First-principles data

* amorphous Al2O3 film on amorphous In3GaZn2O8, added W atom (bonded to 6 O at 1.77 to 2.08 Å; 6.5 Å into the amorphous In3GaZn2O8 from the interface) at W on In's site with added H (charge +4; 7.1 Å into the amorphous In3GaZn2O8 from the interface) in a stack: HSE06 (remark: one small model of the interface; includes a wider rearrangement of the stack) ground-state IAO charge of W 2.05 e